Calculated properties

* P63/mmc Hf(0001) on Pmn21 AgCd2GaS4(110): r2SCAN+rVV10 (remark: this method failed a lab check: work of separation) work of separation per unit area 2.47 J m-2